Calculated properties

Q: What does DFT (r2SCAN) give for TiTaC2 [R-3m]?
A: The ω_max(Γ) without LO-TO splitting is 732 cm^-1.